r²SCAN gives GaAs (gallium arsenide) (space group F4̄3m, No. 216) (uniaxial tension along [100] superimposed on a constant hydrostatic pressure of 8 GPa, other stress components relaxed, stress and strain relative to the hydrostatic state) a length of the most stretched Ga–As bond at 12.5% tensile strain of 2.431 Å, a length of the most stretched Ga–As bond at 15% tensile strain of 2.445 Å, a length of the most stretched Ga–As bond at 17.5% tensile strain of 2.460 Å, a length of the most stretched Ga–As bond at 20% tensile strain of 2.476 Å, a length of the most stretched Ga–As bond at 22.5% tensile strain of 2.492 Å and a length of the most stretched Ga–As bond at 25% tensile strain of 2.507 Å.